TaNbAsP (space group Imm2), neutral As vacancy, 36-atom cell, from the pure elements by DFT-PBEsol → energy of formation 4.1 eV
ordered Cd0.6Zn0.4O (space group R-3m, no. 166), Va_O⁰ center (site 2 of 3), 30-atom supercell, elemental reference states by vdW-DF-cx (remark: doubtful: it includes the strain energy of another functional's geometry) → energy of formation 4.0 eV
In3P2As (space group P-3m1, no. 164), Va_P⁰ center, 24-atom supercell, elemental reference states by DFT-PBEsol (remark: doubtful) → energy of formation 0.3 eV
Hf2CN (space group R-3m, no. 166), N_C⁰ center, 28-atom supercell, elemental reference states by DFT-r2SCAN → energy of formation -1.5 eV
SnGe4SeTe4 (space group Cm), neutral Sn-on-Ge antisite (site 2 of 4), 30-atom cell, from the pure elements by rVV10 → energy of formation -0.3 eV
Cd2PI (space group P3m1), neutral P interstitial, 36-atom cell, from the pure elements by DFT (LDA) (remark: doubtful: it includes the strain energy of another functional's geometry) → energy of formation 1.2 eV
ordered Mg0.2Zn0.8O (space group Cm, no. 8), Va_O⁰ center (site 1 of 5), 30-atom supercell, elemental reference states by DFT-PBEsol → energy of formation 3.8 eV
Ga2AlAs3 (space group Imm2, no. 44), Al_Ga⁰ center, 30-atom supercell, elemental reference states by BLYP (remark: doubtful: it includes the strain energy of another functional's geometry) → energy of formation -0.7 eV